- amorphous InGaZnO4, O atom (bonded to 2 In and 2 Zn; 3.29 Å from the defect) at interstitial H (charge +1; as a hydroxyl; nearest metals Zn at 2.3 Å, Zn at 2.6 Å, Zn at 2.6 Å, Zn at 2.7 Å and Ga at 2.8 Å): r²SCAN (remark: such values missed their lab check; a learned potential made the glass) ¹⁷O C_Q -3.04 MHz, electric-field-gradient (EFG) asymmetry η 0.11